rhombohedral BeCd3S3Te (space group R3m); GGA-PBEsol (remark: doubtful); static dielectric constant ε0: 11
TiMo3N4 (space group P-6m2); PET-OMAD-S (machine-learned potential); B0: 317 GPa
tetragonal AgMgSr4 (space group P4/mmm); GGA-PBEsol; bulk resistivity at room temperature: 28 uOhm cm
cubic CuTi3 (space group Pm-3n); GGA-PBEsol; bulk resistivity at room temperature: 52 uOhm cm